3C-SiC (space group #216), beryllium replacing silicon, charge -1, 1 unpaired electron, no free-carrier scattering, 1e20 defects/cm³
functional: HSE06 (partly with r²SCAN force constants) + T-matrix and Boltzmann transport
remark: the same calculation in r2SCAN missed its lab check on dopants that give free carriers; the defect's scattering is probably a little low; leaves out scattering by the defect's spin or reorientation; may not be converged in the phonon mesh; from a small supercell, whose images affect the defect strongly
lattice thermal conductivity at 300 K (with only the defect's force-constant change): 277 W/(m K)

the gas-phase dissociation MoO2Cl(NH2) → MoO2Cl + NH2
functional: B2GP-PLYP-D3(BJ)//ωB97X-D3(BJ)
remark: not checked against measurements
bond dissociation energy at 0 K: 4.03 eV

CuAl2 (space group I4/mcm)
functional: RPBE on rescaled r²SCAN geometries
remark: not checked against measurements
bulk ballistic conductance per area at 300 K (along [1-1-1]): 0.971 ×10¹⁵ S/m²

a-InGaZnO (In:Ga:Zn = 2:3:1), H atom (neighbours Ga at 1.54 Å (which has 3 O), Ga at 1.92 Å (4 O); nearest O at 2.38 and 2.50 Å) at interstitial H (charge -1; as H on metal; nearest metals Ga at 1.5 Å, Ga at 1.9 Å, Ga at 3.1 Å, Ga at 3.6 Å and In at 3.8 Å)
functional: LAK on r²SCAN geometries
remark: such values missed their lab check, which had only other elements; a learned potential made the glass; usually not the lowest form at this charge; includes a lasting rearrangement of the glass
quadrupole coupling C_Q of ²H: 0.100 MHz
field-gradient asymmetry η: 0.16

B-doped layered hexagonal Al0.67Sc0.33N (12.5% of cation sites, layers held flat), stress-free, one quasi-random Al26Sc16B6N48 cell
functional: DFT (r2SCAN)
remark: not checked against measurements
energy relative to the wurtzite phase: 215.1 meV per formula unit

bare (0001) face of ruthenium, tricarbonyl(trimethylenemethane)ruthenium adsorbed on a full inhibitor layer of 1,2,4-triazole (bound by triazole → C2H3N3*; 3.8 per nm²), 1.57 nm² cell, gas at 10 Pa
functional: transition-state theory on r²SCAN+rVV10
remark: not checked against measurements; the adsorbed precursor has a lower state, perhaps behind a barrier; with estimated vibrations
log10 of the equilibrium fractional coverage by the intact molecule, ignoring reactions (250 °C): -7.4

hcp Co (space group P63/mmc), Re on Co's site
functional: DFT (PBEsol)
remark: the same calculation in RPBE missed its lab check
relaxation volume: 2.2 Å³
slope of the formation energy with tensile biaxial strain in the (001) plane: -74 meV/%
slope of the formation energy with tensile strain under uniaxial stress along [100]: -22 meV/%

amorphous HfO2 with 6.7 OH/nm², reaction Hf(NMe2)4 → HfC8H24N4(H)* (in which the surface's O-H bond parts, with what it took from the surface in brackets; Hf(NMe2)4 = tetrakis(dimethylamido)hafnium) at a full inhibitor layer of chlorotrimethylsilane (bound by SiMe3Cl + H* → SiC3H9* + HCl; 2.5 per nm²), 1.19 nm² cell
functional: rev-vdW-DF2//r²SCAN+rVV10
remark: not checked against measurements; a product has no bond to the surface, and might desorb; one patch of a glass that a learned potential made
reaction energy (from the separated reactants to the adsorbed products): -0.51 eV

m-ZrO2(-111), initially bare, θ(HCl) = 10.5 nm⁻², removal of one surface atom as ZrCl4(g), 1.33 nm² cell
functional: rev-vdW-DF2//r²SCAN+rVV10
remark: not checked against measurements; a rebuilt layer, which a real surface needn't reach; an upper bound
removal energy (at the easiest site found, with any ligands taken from the surface): 2.31 eV

SiBr⁺ formation from gas-phase SiClBr (e⁻ + SiClBr → SiBr⁺ + Cl + 2e⁻)
functional: PBE0-D3(BJ)//ωB97X-D3(BJ)
remark: not checked against measurements
thermochemical threshold energy at 0 K: 11.74 eV

the reaction CH3NC* → CH2NC* + H* on Mo(111)
functional: optB88-vdW//rev-vdW-DF2
remark: not checked against measurements
reaction energy (each species adsorbed separately): -0.03 eV

the reaction SiCl* → Cl* + Si* on Ir(111)
functional: optB88-vdW//rev-vdW-DF2
remark: the same calculation in rev-vdW-DF2 missed its lab check
activation barrier from the adsorbed reactant: 0.92 eV

indium zinc oxide (amorphous, 1 In per 3 Zn), O atom (bonded to 2 In and 1 Zn; 2.56 Å from the defect) at interstitial H (charge +1; as a hydroxyl; nearest metals Zn at 2.3 Å, In at 2.5 Å, Zn at 2.7 Å, Zn at 2.7 Å and Zn at 2.8 Å)
functional: DFT (r2SCAN)
remark: not checked against measurements; a learned potential made the glass; includes a lasting rearrangement of the glass; without the cell's charged background, about 0.2 eV higher per unit of positive charge; with the core hole its sign may differ
initial-state O 1s binding-energy shift (relative to its element's mean in the defect-free film): -0.62 eV
initial-state O 1s binding-energy shift (relative to the same atom without the defect): 0.04 eV

the gas-phase reaction Si(OMe)3(OPh) → Si(OMe)3 + OPh
functional: PBE0-D3(BJ)
Si-O distance to the leaving ligand in the reactant: 1.636 Å
total Wiberg-Mayer bond order to the leaving ligand: 0.73
relaxed force constant of the bond that breaks: 457 N/m
Bader charge on the leaving ligand in the reactant: -0.83 e
electronic dissociation energy to unrelaxed fragments: 471 kJ/mol

Mo3Si (space group #223), oxygen interstitial, most stable site, O taken from H2O with release of H2
functional: RPBE on rescaled r²SCAN geometries
remark: not checked against measurements
solution energy (without zero-point energy): 3.33 eV
solution energy (with zero-point energy from r2SCAN): 3.15 eV

an adatom of Al on free-standing monolayer 2H-MoTe2
functional: dielectric-dependent range-separated hybrid r²SCAN
remark: the defect holds the carrier little better than the perfect sheet does; such values missed their lab check
transition level above valence band (0/-1): 1.72 eV
transition level below conduction band (0/-1): 0.18 eV
transition level relative to the vacuum level (0/-1): -3.68 eV